First-principles data

According to r²SCAN+rVV10, Ba3PtN [P21/c] has an average volume per atom of 29.1 A^3/atom.